Within PBEsol, Ti3Mo2Ni (P4/mmm) is found to have an average DOS within approximately ±0.4 eV of the Fermi level of 1.066 states/eV per atom, a Voigt–Reuss–Hill shear modulus of 37.43 GPa, a VRH Young's modulus of 105.0 GPa, an elastic stiffness coefficient c11 of 247.4 GPa, an elastic stiffness coefficient c12 of 162.9 GPa and an elastic stiffness coefficient c13 of 128.7 GPa.
Ca3ZnAl3Sn2 (10-10) (P-62m) (12.6 Å thick) was studied in r2SCAN, where its mean nearest-neighbor separation equals 2.873 angstrom, its film thickness measured between the outermost atomic centers equals 11.40 angstrom and its separation of the closest pair of atoms equals 2.763 angstrom.
Within TASK, the point defect P_O (6-fold site) in A-type yttrium sesquioxide (substitution level 1/18) (remark: doubtful: differences from other cells or methods may come from unequal k-meshes, smearings or other settings) is found to have a largest local spin magnetic moment μ_spin of 0.363 Bohr magnetons.
Within CHGNet 0.3.0 (machine-learned potential), VAu7Cu8 (Fmmm) (near pair) is found to have a binding energy E_b of the defect pair (negative for attraction) of 0.113 eV.
Within LDA, the neutral point defect V_Cl in KHClI (Pm) (simulation box of 32 atoms) is found to have a total spin moment m_s of the cell of 1 Bohr magnetons and a largest local spin magnetic moment μ_spin of 0.736 Bohr magnetons.
The neutral point defect B_i in Ir7In (Fm-3m) (simulation box of 32 atoms) was studied in vdW-DF3-opt2, where its average DOS within approximately ±0.4 eV of the Fermi level equals 0.802 states/eV per atom.
YAsSe (010) (Pnma) (9.6 Å thick) was studied in PBEsol, where its mean nearest-neighbor separation equals 2.760 angstrom, its film thickness measured between the outermost atomic centers equals 7.981 angstrom and its separation of the closest pair of atoms equals 2.632 angstrom.
In3Ga3AsSb5 (Cm) was studied in r2SCAN, where its average DOS within approximately ±0.4 eV of the Fermi level equals 0.053 states/eV per atom.
RbAg3Te2 (C2/m) was studied in PET-OMat-S (machine-learned potential), where its heat of formation equals -0.40 eV per atom.
The point defect Al_Si (site 2 of 2) in Mg3Y2Si3N8 (Pm) (substitution level 1/6) was studied in r2SCAN0, where its computed widest DOS gap near the Fermi level E_F equals 2.539 eV, its computed HOMO-LUMO energy gap ΔE_HL equals 0.000 eV, its total spin moment m_s of the cell equals 1 Bohr magnetons and its largest local spin magnetic moment μ_spin equals 0.366 Bohr magnetons.
Mg2Zn5O7 (R-3m) was studied in r2SCAN, where its a-axis length equals 3.010 angstrom and its c-axis lattice parameter equals 51.52 angstrom.
Within r2SCAN, CaMnRhP2 (100) (I-4m2) (7.9 Å thick) is found to have a net magnetic moment μ of 0.63 μ_B/atom.
L12 TiPd3 was studied in r2SCAN, where its computed electronic band gap equals 0.00 eV.
Within Stillinger-Weber (force field), Cd8TeSe4S3 (P3m1) is found to have a Debye temperature from elastic constants of 268.0 K.
Within r2SCAN, Sc2TaCo3 (P4/mmm) is found to have an isotropic aggregate V_S of 3.076 km s⁻¹ and a Debye temperature from elastic constants of 410.7 K.
Within r2SCAN, YbFe2Ge2 (I4/mmm) is found to have a largest local spin magnetic moment μ_spin of 2.757 Bohr magnetons.